Formula  Symmetry  Functional  Ba 5p orbital occupancy per atom  Occupied Ba 5p band center relative to the Fermi level [eV]  Zn 3d orbital occupancy per atom  Occupied Zn 3d band center relative to the Fermi level [eV]  Ga 4s orbital occupancy per atom  Occupied Ga 4s band center relative to the Fermi level [eV]
monoclinic AlGaZn6Ba2  C2/m, No. 12  r2SCAN meta-GGA  6.0  -13.78  10  -7.56  1.6  -6.25